{"formula": "gas-phase reaction AlH2(CH3CH(CH3)O) → AlH2 + CH3CH(CH3)O", "xc": "rev-vdW-DF2//PBE0-D3(BJ)", "remark": "not checked against measurements", "Δ_rH(298 K) [kJ/mol]": 464.4}
{"formula": "gas-phase reaction Al(C2H5)Br2 → AlHBr2 + C2H4", "xc": "RPBE//PBE0-D3(BJ)", "remark": "the same calculation in ωB97M-V missed its lab check", "Δ_rH(298 K) [kJ/mol]": 107.8}
{"formula": "the gas-phase silylation MoH2Cp2 + SiH2Cl2 → MoH(SiHCl2)Cp2 + H2", "xc": "r2SCAN-D4//ωB97X-D3(BJ)", "remark": "not checked against measurements", "Δ_rH(298 K) [kJ/mol]": -60.5}
{"formula": "gas-phase reaction Al(iBu)3 + H2O → Al(iBu)2(OH) + isobutane", "xc": "ωB97M-V//PBE0-D3(BJ)", "remark": "not checked against measurements", "ΔH_rxn at 298 K [kJ/mol]": -143.1, "reaction Gibbs energy, Δ_rG, at T = 298 K and p = 1 bar [kJ/mol]": -152, "reaction Gibbs energy, Δ_rG, at T = 500 K and p = 1 bar [kJ/mol]": -161, "reaction Gibbs energy, Δ_rG, at T = 700 K and p = 1 bar [kJ/mol]": -169}
{"formula": "the gas-phase reaction Rh(acac)(C2H4)2 + NH3 → Rh(NH2)(C2H4)2 + Hacac", "case": "acac: acetylacetonato", "xc": "CCSD(T)//PBE0-D3(BJ)", "remark": "not checked against measurements", "ΔH_rxn at 298 K [kJ/mol]": 174.2}
{"formula": "the gas-phase ligand exchange TaCl5 + BH3 → TaHCl4 + BH2Cl", "xc": "ωB97M-V//ωB97X-D3(BJ)", "remark": "not checked against measurements", "Δ_rH(298 K) [kJ/mol]": 17.5, "Gibbs free energy of the products relative to the reactants at 100 °C and 1 bar [kJ/mol]": 6.6, "Gibbs free energy of the products relative to the reactants at 200 °C and 1 bar [kJ/mol]": 3.6, "Gibbs free energy of the products relative to the reactants at 300 °C and 1 bar [kJ/mol]": 0.7, "Gibbs free energy of the products relative to the reactants at 400 °C and 1 bar [kJ/mol]": -2.2}
{"formula": "gas-phase reaction SiH3(NEt2) + NH3 → SiH2(NH2)(NEt2) + H2", "xc": "CCSD(T)//PBE0-D3(BJ)", "ΔH_rxn at 298 K [kJ/mol]": -56.4}
{"formula": "gas-phase reaction Ni(acac)2 → Ni(acac)(CH3) + CH3C(O)CHCO", "case": "acac: acetylacetonate", "xc": "r2SCAN+rVV10//PBE0-D3(BJ)", "remark": "not checked against measurements; a ground state's spin is unsure", "Δ_rH(298 K) [kJ/mol]": 301.9}
{"formula": "oxidative addition reaction Ru(dmbd)(CO)2 + HI → RuH(dmbd)I(CO)2 in the gas phase", "case": "dmbd: 2,3-dimethylbutadiene", "xc": "PBE0-D3(BJ)//ωB97X-D3(BJ)", "remark": "the same calculation in ωB97M-V missed its lab check on transition metals' reaction enthalpies; a species has a lower, rearranged form; the path may end in a higher isomer of the product", "Δ_rH(298 K) [kJ/mol]": -146.6}
{"formula": "the gas-phase reaction CH3N(CH3)CH2CHCH2 → CH3N(CH3)CHCHCH2 + H", "xc": "optB88-vdW//PBE0-D3(BJ)", "remark": "not checked against measurements", "Δ_rH(298 K) [kJ/mol]": 305.0}
{"formula": "gas-phase abstraction Ir(acac)(cod) + H → Ir(cyclo[CH2CH2CHCHCH2CHCHCH])(acac) + H2", "case": "acac: acetylacetonate, cod: 1,5-cyclooctadiene", "xc": "PBE0-D3(BJ)//ωB97X-D3(BJ)", "remark": "the same calculation in ωB97M-V missed its lab check on transition metals' reaction enthalpies", "Δ_rH(298 K) [kJ/mol]": -48.3}
{"formula": "the gas-phase reaction SnCl3(O2CH) → SnHCl3 + CO2", "xc": "CCSD(T)//PBE0-D3(BJ)", "remark": "not checked against measurements", "ΔH_rxn at 298 K [kJ/mol]": 17.2}
{"formula": "protolytic elimination of HCl from SnCl4 + HCOOH to form Sn(HCOO)Cl3 in the gas phase", "xc": "r2SCAN-D4//ωB97X-D3(BJ)", "Δ_rH(298 K) [kJ/mol]": 25.6}
{"formula": "gas-phase reaction Sc(MeCp)3 → Sc(cyclo[C(CH2)CHCHCHCH])(MeCp) + cyclo[C(CH3)CHCH2CHCH]", "xc": "optB88-vdW//PBE0-D3(BJ)", "remark": "not checked against measurements", "Δ_rH(298 K) [kJ/mol]": 187.8}
{"formula": "the gas-phase reaction Hf(NiPr2)(OMe)3 → Hf(NHiPr)(OMe)3 + propene", "xc": "r2SCAN-D4//PBE0-D3(BJ)", "remark": "not checked against measurements", "ΔH_rxn at 298 K [kJ/mol]": 69.0}
{"formula": "gas-phase reaction Sc(MeCp)3 → ScH(MeCp)2 + cyclo[C(CH2)CHCHCHCH]", "xc": "rev-vdW-DF2//PBE0-D3(BJ)", "remark": "not checked against measurements", "Δ_rH(298 K) [kJ/mol]": 213.9}
{"formula": "abstraction Al(CH3)2Cl(g) + CH3(g) → Al(CH3)2(g) + CH3Cl(g)", "xc": "PBE0-D3(BJ)//ωB97X-D3(BJ)", "Δ_rH(298 K) [kJ/mol]": 152.1}
{"formula": "gas-phase reaction Rh(allyl)(cod) + H2 → RhH(cod) + propene", "case": "cod: 1,5-cyclooctadiene", "xc": "r2SCAN-D4//PBE0-D3(BJ)", "remark": "not checked against measurements", "ΔH_rxn at 298 K [kJ/mol]": 115.8}
{"formula": "the gas-phase reaction ZrCl4 + NH3 → ZrCl3(NH2) + HCl", "xc": "ωB97M(2)//PBE0-D3(BJ)", "remark": "not checked against measurements", "ΔH_rxn at 298 K [kJ/mol]": 77.7}
{"formula": "gas-phase reaction Sn(iPr)(NMe2)3 → SnH(NMe2)3 + propene", "xc": "ωB97M-V//PBE0-D3(BJ)", "remark": "not checked against measurements", "ΔH_rxn at 298 K [kJ/mol]": 101.8, "reaction Gibbs energy, Δ_rG, at T = 298 K and p = 1 bar [kJ/mol]": 49, "reaction Gibbs energy, Δ_rG, at T = 500 K and p = 1 bar [kJ/mol]": 10, "reaction Gibbs energy, Δ_rG, at T = 700 K and p = 1 bar [kJ/mol]": -28}
{"formula": "the gas-phase reaction Al(CH3CH(CH2)CH3)2Cp → AlCp + CH3CH(CH3)CH2CH2CH(CH3)CH3", "xc": "ωB97M-V//PBE0-D3(BJ)", "remark": "not checked against measurements", "Δ_rH(298 K) [kJ/mol]": 28.5}
{"formula": "gas-phase reaction between SiCl4 and atomic H yielding SiCl3 and HCl by abstraction", "xc": "CCSD(T)//ωB97X-D3(BJ)", "Δ_rH(298 K) [kJ/mol]": 26.5}
{"formula": "metathesis reaction NbBr5 + AlI3 → NbBr4I + AlBrI2 in the gas phase", "xc": "CCSD(T)//ωB97X-D3(BJ)", "remark": "not checked against measurements", "Δ_rH(298 K) [kJ/mol]": -6.2}
{"formula": "gas-phase reaction AlH2(iPr-amd) → AlH2(CH3) + CH3CH(CH3)NCNCH(CH3)CH3", "case": "iPr-amd: N,N'-diisopropylacetamidinate", "xc": "r2SCAN-D4//PBE0-D3(BJ)", "remark": "not checked against measurements", "Δ_rH(298 K) [kJ/mol]": 264.2}